Calculated properties

* Sr5Pt2Sn (I4/mcm): r²SCAN+SOC density of states within about 0.4 eV of the Fermi level 0.547 states/eV per atom